First-principles data

[HSE06+D3(BJ)] Pt₃TeS₃Se₂ (P3m1, No. 156): formation energy per atom = -0.47 eV/atom
[RPA@r²SCAN] InSiCN (P3m1, No. 156): formation energy per atom = -0.15 eV/atom
[MACE-MPA-0 (machine-learned potential)] ZnIn₂TiO₆ (R3, No. 146): formation energy per atom = -2.08 eV/atom
[DFT-HSE06] Mg₂Hg₄TeSe₅ (Cm, No. 8): formation energy per atom = -0.64 eV/atom
[DFT-HSE06] La₂Pd₂GaAs (P6̄m2, No. 187) (remark: doubtful: it includes the strain energy of another functional's geometry): formation energy per atom = -1.19 eV/atom
[DFT-PBEsol] TiIr (Cmmm): formation energy per atom = -0.86 eV/atom
[DFT-HSE06] ordered Ni₅Si₀.₅Ge₀.₅ (P1̄, No. 2) (remark: doubtful): formation energy per atom = -0.25 eV/atom
[PET-OMat-S (machine-learned potential)] ordered Mg₀.₅Hg₀.₅Se (I4̄2d, No. 122): formation energy per atom = -0.71 eV/atom